{"formula": "C dangling bond on a top-layer C_Si antisite back-bonded to three C atoms near the polar-face SiO2/4H-SiC interface (model 4)", "case": "0.9 Å into the 4H-SiC from interface 1, the Si face, (0001), of 4H-SiC against SiO2, total charge 0, reaction: C-H + H2O → C-OH + H2", "xc": "RPBE", "remark": "one path at one site in one model; not checked against measurements", "forward barrier [eV]": 4.40}
{"formula": "clean (100) surface of MgO", "case": "C atom (bonded to 3 H and Al, and to Mg of the surface) of intact adsorbed AlMe3, coverage 0.71 per nm²", "xc": "PBEsol ΔSCF on r2SCAN+rVV10 geometries", "remark": "its lab check passed, but had no case like this", "core-level C 1s binding energy (from the vacuum level of the adsorbate-free surface, calibrated to one measured line) [eV]": 287.85}
{"formula": "AsH3 adsorbed on OH-terminated amorphous HfO2 (6.7 OH nm⁻²)", "case": "coverage 0.84 per nm², intact", "xc": "rev-vdW-DF2//r2SCAN+rVV10", "remark": "not checked against measurements; one small patch, and a learned potential made the glass", "adsorption energy (negative if bound) [eV]": -0.43}
{"formula": "amorphous In-Ga-Zn oxide (In:Ga:Zn = 1:3:2)", "case": "O atom (neighbours Ga at 1.90 Å (which has 5 O), Ga at 1.94 Å (4 O), Zn at 2.18 Å (4 O), In at 2.25 Å (5 O); 1.91 Å from the defect) at an O vacancy (charge +2; the missing O was bonded to 3 Ga; nearest metals Ga at 1.9 Å, Ga at 1.9 Å, Ga at 2.4 Å, Zn at 2.7 Å and Zn at 3.1 Å)", "xc": "r2SCAN with half a core hole", "remark": "such values missed their lab check; a learned potential made the glass", "shift of the onset of the O K-edge absorption (relative to the same atom without the defect) [eV]": 0.75, "shift of the centroid of the O K-edge absorption (relative to the same atom without the defect) [eV]": -0.15}
{"formula": "hydroxylated (0001) surface of wurtzite-type ZnO, bearing 5.6 bridging OH groups per square nanometre", "case": "reaction O-H* + In(NMe2)3 → O-In(NMe2)2* + HNMe2 (first ligand exchange), 1.08 nm² cell", "xc": "transition-state theory on rev-vdW-DF2//r2SCAN+rVV10", "remark": "r2SCAN+rVV10 missed its lab check on barriers; the polar slab has an unscreened field; the products lie above the transition state", "log10 of the rate constant of crossing the barrier in s⁻¹ (from the adsorbed state, 100 °C)": 9.7, "log10 of the rate constant of crossing the barrier in s⁻¹ (from the adsorbed state, 200 °C)": 10.4, "log10 of the rate constant of crossing the barrier in s⁻¹ (from the adsorbed state, 300 °C)": 10.9, "log10 of the rate constant of crossing the barrier in s⁻¹ (from the adsorbed state, 400 °C)": 11.2}
{"formula": "lead zirconium titanium oxide (Pb2ZrTiO6)", "sg": "R3m", "case": "Al_i, with the pure elements as reservoirs", "xc": "HSE06", "remark": "a lower state may be missing; not checked against measurements", "formation energy with Fermi level in mid gap [eV]": -2.52, "most stable charge with Fermi level in mid gap [e]": 3, "formation energy with Fermi level at valence band top (charge +3) [eV]": -8.41, "formation energy with Fermi level at valence band top (charge +2) [eV]": -5.14}
{"formula": "SiCl3N(CH3)2/C54-TiSi2(111) (Si-terminated)", "xc": "optB88-vdW//rev-vdW-DF2", "remark": "the same calculation in rev-vdW-DF2 missed its lab check", "adsorption energy (negative if bound) [eV]": -0.79, "formation energy (against CH4(g), NH3(g), SiH4(g), HCl(g) and H2(g)) [eV]": -2.01}
{"formula": "an extra Cu atom in hydrogenated amorphous silicon carbonitride (SiCN:H) with 21% H", "case": "charge +2, Fermi level at mid-gap, mean over cells' lowest sites", "xc": "DD-PBE0 on r2SCAN geometries", "remark": "not checked against measurements; the glass is a bond-switching model; the guest binds to a flaw of the glass in some cells; an electronic state is unsure; the glass settled further in some cells", "solution energy (against a free Cu atom) [eV]": -0.16}
{"formula": "CH3NHCCH2 adsorbed on Ru(0001)", "xc": "rev-vdW-DF2", "net Bader charge on the adsorbate [e]": -0.29, "work function change on adsorption (one adsorbate per 1.02 nm²) [eV]": -0.99, "highest harmonic wavenumber of the adsorbate [cm-1]": 3346}
{"formula": "monoclinic ZrO2 (P21/c) alloyed with Y and Nb at 12.5% and 12.5% of the metal sites, respectively", "case": "stress-free, one quasi-random Zr24Y4Nb4O64 cell", "xc": "LDA", "remark": "not checked against measurements", "energy relative to the polar Pca21 phase [meV per formula unit]": -22.9}
{"formula": "HNMe2 adsorbed on bare rutile SnO2(110)", "case": "coverage 0.78 per nm², intact", "xc": "ωB97M-V//r2SCAN+rVV10", "remark": "depends on the slab's thickness", "adsorption energy (negative if bound) [eV]": -2.48}
{"formula": "a-In–Ga–Zn–O with cation ratio In:Ga:Zn = 4:2:3", "case": "O atom (bonded to 2 In and 1 Zn; 2.97 Å from the defect) at interstitial H (charge +1; as a hydroxyl; nearest metals Ga at 2.4 Å, In at 2.7 Å, Ga at 2.8 Å, In at 2.8 Å and In at 2.8 Å)", "xc": "LAK on r2SCAN geometries", "remark": "such values missed their lab check; a learned potential made the glass", "quadrupole coupling C_Q of ¹⁷O [MHz]": 5.68}
{"formula": "amorphous In-Ga-Zn oxide (In:Ga:Zn = 3:1:1)", "case": "In atom (neighbours O at 2.11, 2.12, 2.17, 2.18 and 2.22 Å; nearest metal Ga at 3.00 Å; 2.24 Å from the defect) at an O vacancy (charge +1; the missing O was bonded to 4 In; nearest metals In at 2.1 Å, In at 2.2 Å, In at 2.6 Å, In at 2.6 Å and In at 3.7 Å)", "xc": "HSE06 on r2SCAN geometries", "remark": "not checked against measurements; a learned potential made the glass; the structure isn't a minimum in HSE06; it may ionize in a larger cell; this method's Ga and In couplings were 30 to 70% too small in two measured radicals; the isotropic part lacks core polarization; this form is never the stable one in HSE06", "isotropic ¹¹⁵In hyperfine coupling [MHz]": 853, "principal ¹¹⁵In hyperfine value (smallest in size) [MHz]": 827, "principal ¹¹⁵In hyperfine value (middle in size) [MHz]": 828, "principal ¹¹⁵In hyperfine value (largest in size) [MHz]": 905}
{"formula": "adsorbed CH3O layer on Sc/Si-terminated ScSi(010) (lattice constants c < a < b)", "case": "1.16 nm² cell", "xc": "rev-vdW-DF2", "remark": "not checked against measurements; the program warned about an electronic state", "mean formation energy per adsorbate (4.3 per nm², against CH4(g), H2O(g) and H2(g)) [eV]": -0.71, "mean formation energy per adsorbate (6.0 per nm², against CH4(g), H2O(g) and H2(g)) [eV]": -0.64, "mean formation energy per adsorbate (6.9 per nm², against CH4(g), H2O(g) and H2(g)) [eV]": -0.61}
{"formula": "amorphous Ga2O3", "case": "O atom (bonded to 3 Ga at 1.83 to 1.92 Å), defect-free, quenched sample 1", "xc": "HSE06 on r2SCAN geometries", "remark": "such values missed their lab check; a learned potential made the glass", "quadrupole coupling C_Q of ¹⁷O [MHz]": 5.63}
{"formula": "bare Rh(111) surface", "case": "C atom (in CH3; bonded to 3 H, and to 3 Rh of the surface) of the adsorbed product of the step InMe3 → InMe2* + Me*, coverage 1.01 per nm²", "xc": "r2SCAN ΔSCF on r2SCAN+rVV10 geometries", "remark": "its lab check passed, but had no case like this; the product may have lower forms", "core-level C 1s binding energy (from the Fermi level, calibrated to one measured line) [eV]": 283.98}
{"formula": "OsAl intermetallic", "sg": "Pm-3m", "case": "one C atom captured by the Os monovacancy, C next to 2 Al and 3 Os", "xc": "r2SCAN", "vibrational energy ħω of C in the fixed host (lowest of three modes) [meV]": 59, "vibrational energy ħω of C in the fixed host (middle of three modes) [meV]": 94, "vibrational energy ħω of C in the fixed host (highest of three modes) [meV]": 107}
{"formula": "a-In–Ga–Zn–O with cation ratio In:Ga:Zn = 4:1:1", "case": "In atom (bonded to 5 O; 3.49 Å from the defect) at an O vacancy holding one H (charge +1; as H on metal; the missing O was bonded to 2 In, 1 Ga and 1 Zn; nearest metals In at 2.1 Å, Ga at 2.1 Å, In at 2.2 Å, Zn at 2.4 Å and Zn at 3.4 Å)", "xc": "HSE06 on r2SCAN geometries", "remark": "such values missed their lab check, which had only other elements; a learned potential made the glass", "quadrupole coupling C_Q of ¹¹⁵In [MHz]": -201}
{"formula": "gas-phase reaction WCl5(OiPr) → WCl4(OiPr) + Cl", "xc": "PBE0-D3(BJ)", "bond dissociation enthalpy at 298 K [kJ/mol]": 228.9, "reaction entropy at 298 K and 1 bar [J/(mol K)]": 142}
{"formula": "CsCl-type NiAl Σ3 (112)[1-10] symmetric tilt boundary with Ti replacing Ni", "case": "1.24 solute atoms per nm²", "xc": "RPBE", "remark": "not checked against measurements", "segregation energy from the same sort of site in bulk NiAl (negative if bound) (most stable site) [eV]": -0.61}
{"formula": "an O vacancy near the interface of amorphous Al2O3 on bixbyite In2O3(001)", "case": "4.7 Å into the bixbyite In2O3 from interface 1, total charge +2, reaction: H in the O vacancy + H on a nearby anion → the vacancy + H2", "xc": "r2SCAN + transition-state theory with a kT/h prefactor", "remark": "one path at one site in one model; the H2 is bound to the site; not checked against measurements", "log10 of the zero-point-corrected forward rate per second (at 125 °C)": 3.3, "log10 of the zero-point-corrected forward rate per second (at 400 °C)": 7.5}
{"formula": "GaAs", "sg": "F-43m", "case": "N on As's site at the extrinsic stacking fault on (111), charge 0, relative to its site in the bulk", "xc": "HSE06 on r2SCAN geometries (VASP)", "remark": "not checked against measurements", "site energy (1.2 Å from the fault's middle towards the cation face, in cubic stacking) [eV]": 0.015, "site energy (2.0 Å from the fault's middle towards the anion face, in hexagonal stacking) [eV]": 0.002, "site energy (5.3 Å from the fault's middle towards the anion face, in cubic stacking) [eV]": 0.009}
{"formula": "a-In–Ga–Zn–O with cation ratio In:Ga:Zn = 2:1:1", "case": "In atom (bonded to 5 O at 2.09 to 2.20 Å), defect-free, quenched sample 5", "xc": "r2SCAN with semicore states", "remark": "such values missed their lab check, which had only other elements; a learned potential made the glass", "quadrupole coupling C_Q of ¹¹⁵In [MHz]": 182}
{"formula": "thin melt-and-quench Al2O3 overlayer on the (110) surface of CsCl-type OsAl", "case": "layer of 49 atoms per nm², mean of 2 samples, 102 Å² surface cell", "xc": "r2SCAN + Boltzmann transport", "remark": "this method missed its lab check on pure metals; a learned potential made the layer; the bare face reconstructs in this cell", "diffuseness 1 - p of electron scattering (share of drift momentum lost, 0 if specular)": 0.748, "added resistivity times thickness per surface of a thick film (averaged over current directions) [μΩ cm nm]": 8.19, "added resistivity times thickness per surface of a thick film (current along [001]) [μΩ cm nm]": 4.44, "added resistivity times thickness per surface of a thick film (current along [1-10]) [μΩ cm nm]": 11.94}
{"formula": "low-density a-InGaZnO4 model with ρ = 5.53 g·cm⁻³", "case": "O atom (bonded to 2 Ga and 1 Zn; 2.50 Å from the defect) at interstitial H (charge -1; as H on metal; nearest metals Ga at 1.5 Å, Ga at 2.5 Å, Ga at 2.6 Å, Zn at 3.2 Å and Ga at 3.4 Å)", "xc": "HSE06 on r2SCAN geometries", "remark": "such values missed their lab check; a learned potential made the glass; usually not the lowest form at this charge; includes a lasting rearrangement of the glass", "quadrupole coupling C_Q of ¹⁷O [MHz]": 5.74}
{"formula": "wurtzite BeO", "sg": "P63mc", "case": "F_O, charge +1, no free-carrier scattering, averaged over directions", "xc": "r2SCAN + T-matrix and Boltzmann transport", "remark": "this method missed its lab check on dopants that give free carriers; the defect's scattering is probably a little low", "lattice thermal conductivity at 300 K (1e17 defects/cm³) [W/(m K)]": 353, "lattice thermal conductivity at 300 K (1e18 defects/cm³) [W/(m K)]": 351, "lattice thermal conductivity at 300 K (1e19 defects/cm³) [W/(m K)]": 334, "lattice thermal conductivity at 300 K (1e20 defects/cm³) [W/(m K)]": 237, "lattice thermal conductivity at 300 K (1e21 defects/cm³) [W/(m K)]": 103}
{"formula": "fluorinated α-Al2O3 (0001) surface with an F coverage of 15.3 nm⁻²", "case": "reaction Al* + 3 F* + 3 H2(g) → Al vacancy + AlH3(g) + 3 HF(g) at a top Al atom (originally bonded to 3 O and 3 F), 1.37 nm² cell", "xc": "HSE06-D3(BJ)//r2SCAN+rVV10", "remark": "r2SCAN+rVV10 missed its lab check on which materials etch", "overall reaction energy per atom removed [eV]": 9.42}
{"formula": "hafnium zirconium oxide (HfZrO4)", "sg": "Pc", "case": "V_O, polar orthorhombic phase, Hf and Zr in alternate (001) planes, charge -1, spin 1/2, on the O site with 2 Hf and 2 Zr at a mean 2.19 Å, about C1 symmetry, nucleus: O with 2 Zr at 2.01 to 2.22 Å and 1 Hf at 2.08 Å, 2.22 Å from the atom with the most spin", "xc": "DD-PBE0 on HSE06 geometries", "isotropic ¹⁷O hyperfine coupling a [MHz]": -9.22, "axial ¹⁷O hyperfine coupling b (A∥ = a + 2b) [MHz]": -3.16, "quadrupole coupling eQVzz/h of ¹⁷O [MHz]": 1.66, "net spin on the atom (in its Voronoi cell) [electrons]": 0.048}
{"formula": "dissociative electron ionisation of an isolated CH3CHFCH3 molecule giving neutral CH3CFCH3, H⁺ and 2 outgoing electrons", "case": "parent molecule: 2-fluoropropane", "xc": "ωB97M-V//ωB97X-D3(BJ)", "thermochemical threshold energy at 0 K [eV]": 17.57}
{"formula": "H solute atom in the [001]-tilt Σ5 (210) symmetric grain boundary of bcc W", "case": "one solute atom per 0.90 nm²", "xc": "r2SCAN", "remark": "not checked against measurements", "free-surface segregation energy from an interstitial site in bulk W (negative if bound) (solute left where the cleavage finds it) [eV]": -1.70}
{"formula": "reaction Al(N(CH3)2)3* + Ti(N(CH3)2)2Cl2* → Al(N(CH3)2)3Cl* + Ti(N(CH3)2)2Cl* on Al-terminated Al3Ti(110)", "xc": "RPBE//rev-vdW-DF2", "remark": "close to its periodic image, so may depend on the cell's size; a much lower path may exist", "activation barrier from the separately adsorbed reactants [eV]": 1.51}
{"formula": "gas-phase dissociation SbH2(NMe2) → SbH2 + NMe2", "xc": "r2SCAN-D4//ωB97X-D3(BJ)", "remark": "not checked against measurements", "bond dissociation energy at 0 K [eV]": 1.79}